Ga4AsPSb2 (Pm), Se substituting for P, 1 in 4 / DFT-PBE / substitution energy: 0.18 eV
In4Se3S (P3m1), zinc substituting for indium (site 3 of 4), 1 in every 16 substituted / MACE-MPA-0 (machine-learned potential) (remark: doubtful: it includes the strain energy of another functional's geometry) / substitution energy: 0.54 eV
Ag2GaAlSe4 (I-4), Ge substituting for Ga, 1 in 4 / DFT-PBEsol / substitution energy: 1.49 eV
ZrTi2N3 (C2/m), Nb substituting for Zr, 1 in 5 / vdW-DF-cx (remark: doubtful: it includes the strain energy of another functional's geometry) / substitution energy: 1.18 eV
rock-salt CaTe (Fm-3m), S substituting for Te, 1 in 16 / revPBE+D3(BJ) / substitution energy: -0.97 eV
KRbAs2F12 (P-1), silicon substituting for arsenic, 1 in every 4 substituted / DFT-PBEsol / substitution energy: -2.19 eV
WNbTaSi6 (P2), gallium substituting for silicon (next to 1 Nb, 9 Si, 1 Ta and 3 W), 1 in every 24 substituted / DFT-PBEsol / substitution energy: 0.41 eV
copper (Fm-3m), lithium at a substitutional site, 1 in every 27 substituted / PET-OMat-S (machine-learned potential) / substitution energy: -0.23 eV
ZnCd3SeTe3 (R3m), gallium substituting for cadmium (site 3 of 3), 1 in every 12 substituted / DFT-PBE / substitution energy: 0.78 eV
Zn5Mg2O7 (R3m), aluminum substituting for magnesium (site 2 of 2), 1 in every 6 substituted / DFT-PBE / substitution energy: -0.19 eV
SnPdZr (F-43m), aluminum substituting for tin, 1 in every 8 substituted / r²SCAN+D3(BJ) / substitution energy: 0.98 eV
NbMoW2S8 (P-6m2), iron substituting for tungsten, 1 in every 6 substituted / PET-OMat-S (machine-learned potential) (remark: doubtful: it includes the strain energy of another functional's geometry) / substitution energy: 2.38 eV
tantalum (Im-3m), niobium at a substitutional site, 1 in every 32 substituted / DFT-PBE (remark: doubtful: it includes the strain energy of another functional's geometry) / substitution energy: 0.03 eV
epsilon-indium monoselenide, silicon substituting for indium (site 2 of 2), 1 in every 16 substituted / PET-OMat-S+D3(BJ) (machine-learned potential) / substitution energy: 1.17 eV
magnesium orthosilicate (P-3m1), nitrogen substituting for oxygen (site 2 of 2), 1 in every 24 substituted / MACE-MPA-0 (machine-learned potential) / substitution energy: 4.90 eV
zinc germanium nitride (R3m), silver substituting for zinc, 1 in every 7 substituted / MACE-MPA-0+D3(BJ) (machine-learned potential) / substitution energy: 2.90 eV
AlGa2ScO6 (R3), tin substituting for gallium (site 2 of 2), 1 in every 8 substituted / PW91 (remark: doubtful: it includes the strain energy of another functional's geometry) / substitution energy: 2.79 eV
aluminum niobate (Cmmm), nitrogen substituting for oxygen (next to 1 Al and 2 Nb), 1 in every 16 substituted / DFT (LDA) / substitution energy: 5.01 eV
TaVC (P3m1), O substituting for C, 1 in 9 / DFT (r2SCAN) (remark: doubtful: it includes the strain energy of another functional's geometry) / substitution energy: -1.99 eV
vacancy-ordered double perovskite rubidium hexabromotellurate (Fm-3m), potassium substituting for rubidium, 1 in every 8 substituted / PBE+D3(BJ) (remark: doubtful: it includes the strain energy of another functional's geometry) / substitution energy: 0.20 eV
NaMgBO3 (C2/c), Si substituting for B, 1 in 6 / PBE+D3 (remark: doubtful: it includes the strain energy of another functional's geometry) / substitution energy: 1.76 eV
Pd3P (Pnma), Te substituting for P, 1 in 8 / PET-OMAD-S (machine-learned potential) / substitution energy: 1.99 eV
manganese sulfide (I-4m2), zinc substituting for manganese, 1 in every 16 substituted / r²SCAN+rVV10 (remark: doubtful: it includes the strain energy of another functional's geometry) / substitution energy: 0.43 eV
CdMg3Li4 (R-3m), copper substituting for magnesium (8-fold site), 1 in every 12 substituted / MACE-MPA-0 (machine-learned potential) / substitution energy: 0.33 eV
HgCdI4 (P-4m2), sulfur substituting for iodine (next to 2 Cd), 1 in every 16 substituted / PET-OMat-S+D3(BJ) (machine-learned potential) / substitution energy: 1.79 eV
dinickel boride (I4/mcm), phosphorus substituting for boron, 1 in every 8 substituted / DFT-PBEsol / substitution energy: -0.15 eV
SnSi5 (P3m1), phosphorus substituting for silicon (site 2 of 5), 1 in every 20 substituted / DFT-PBE / substitution energy: 0.36 eV
PtZrS2Se2 (P3m1), tantalum substituting for zirconium, 1 in every 4 substituted / PET-OMat-S (machine-learned potential) (remark: doubtful: it includes the strain energy of another functional's geometry) / substitution energy: 1.72 eV
TlZr3 (Pm-3n), gold substituting for thallium, 1 in every 8 substituted / DFT-PBE (remark: doubtful: it includes the strain energy of another functional's geometry) / substitution energy: -1.28 eV
Al2PAs (P-4m2), tellurium substituting for phosphorus, 1 in every 8 substituted / DFT (LDA) (remark: doubtful: it includes the strain energy of another functional's geometry) / substitution energy: 1.30 eV
zinc silicon arsenide (R3m), gallium substituting for zinc, 1 in every 7 substituted / revPBE (remark: doubtful: it includes the strain energy of another functional's geometry) / substitution energy: -0.24 eV
lithium iron arsenide (P4/nmm), indium substituting for lithium, 1 in every 8 substituted / DFT-PBEsol / substitution energy: 1.38 eV